Simulation summary

Formula; Space group; Case; Theory; Remark; Result
orthorhombic Al2Ga5InN8; C222; -; GW (G0W0@r2SCAN); -; "theoretical widest gap near the Fermi level 3.164 eV; theoretical gap between filled and empty levels 3.164 eV"
Ti4O5; I4/m; C substituting for O (5-fold site), 1 in 20; DFT (PBEsol); -; density of states within about 0.4 eV of the Fermi level 0.400 states/eV per atom
orthorhombic MgPt7Ge2Bi2; Fmmm; antimony on the germanium site (SbGe), substituted fraction x = 1/4; AM05; doubtful: it includes the strain energy of another functional's geometry; substitution energy -0.08 eV
hexagonal Ga2Mo2C; P63/mmc; -; rMS-RPBEl; -; density of states within about 0.4 eV of the Fermi level 0.420 states/eV per atom
monoclinic AlCoCl6; C2; atomically thin sheet, 1 layer thick; r2SCAN+rVV10; -; ionization potential 7.53 eV
tetragonal Ru5TiSi4; P4/mmm; (110) surface, 6.2 Å slab; HSE06 hybrid DFT; -; density of states within about 0.2 eV of the Fermi level 0.366 states/eV per atom
monoclinic Sn3Pd2Sr3; C2/m; -; r2SCAN meta-GGA; -; elastic Debye temperature 209.2 K
orthorhombic AlGd3O6; Cmc21; neutral aluminum-site vacancy (VAl), 40-atom simulation cell, with respect to the elemental phases; HSE06 hybrid DFT; doubtful: it includes the strain energy of another functional's geometry; defect formation energy 12.90 eV
monoclinic Al3In5PSb7; Pm; neutral indium-site vacancy (VIn) (site 5 of 5), supercell of 32 atoms; HSE06 hybrid DFT; -; "theoretical widest gap near the Fermi level 0.306 eV; theoretical gap between filled and empty levels 0.000 eV"
rhombohedral NiCo4WSi9; R3m; neutral cobalt-site vacancy (VCo) (site 1 of 4), supercell of 45 atoms; DFT (PBEsol); -; density of states within about 0.4 eV of the Fermi level 0.338 states/eV per atom
trigonal PtSrPoO6; P312; -; HSE06 hybrid DFT; -; volume 14.9 Å³ per atom
Y2ZnGeN4; Pm; C substituting for N (next to 2 Ge), 1 in 16; r2SCAN meta-GGA; -; "net spin moment of the cell 1 μB; largest spin moment on one atom 0.539 μB"
rhombohedral SnGeSeTe; R3m; neutral tellurium antisite on the selenium site (TeSe), 28-atom simulation cell, with respect to the elemental phases; r2SCAN meta-GGA; -; defect formation energy 0.37 eV
NaMnSi2O6; C2/c; -; DFT (PBEsol); -; energy of formation -2.43 eV per atom
tetragonal Ir5CoNb2; I4/mmm; -; r2SCAN+rVV10; -; volume 14.3 Å³ per atom
monoclinic CuAg3Pd4; C2/m; -; r2SCAN meta-GGA; -; density of states within about 0.4 eV of the Fermi level 0.502 states/eV per atom